According to MACE-MPA-0 (machine-learned potential), CsErS₂ (space group R3̄m) has a formation energy per atom of -1.84 eV/atom.